(CH3)2NNH2 adsorbed on Ru(0001) was studied in rev-vdW-DF2, where its shortest bond from adsorbate N to surface Ru equals 2.18 Å, its C-N bond length within the adsorbate equals 1.48 Å and its N-N bond length within the adsorbate equals 1.49 Å. N2 adsorbed on bare RuAl(110) (coverage 1.00 per nm², intact) was studied in r2SCAN+rVV10, where its shortest bond from adsorbate N to surface Ru equals 1.97 Å and its largest change in N-N bond length on adsorption equals 0.019 Å.